DFT results

## gaseous Zn(C2H5)2, 10 Pa in 100 Pa of N2
unimolecular rate theory on r²SCAN-D4//PBE0-D3(BJ) results
remark: the same calculation in ωB97M-V missed its lab check on main-group rates; faster routes may be missing
lg(k/s⁻¹) at 100 °C, total for one-step unimolecular decomposition: -11.6
lg(k/s⁻¹) at 200 °C, total for one-step unimolecular decomposition: -6.4
lg(k/s⁻¹) at 300 °C, total for one-step unimolecular decomposition: -2.9
lg(k/s⁻¹) at 400 °C, total for one-step unimolecular decomposition: 0.0
temperature needed for one-step unimolecular decomposition at a total rate of 0.01 s⁻¹: 330 °C